With vdW-DF2, we obtain for SiMe3F adsorbed on bare cubic TaN(100), distorted (intact molecule, surface coverage 0.65 nm^-2) (remark: the thin slab distorts; the surface is metastable, as it has a lower form; at best metastable, as a reacted form is lower in r2SCAN+rVV10) a shortest bond length between an F atom of the adsorbate and an Ta atom of the surface of 2.33 angstrom.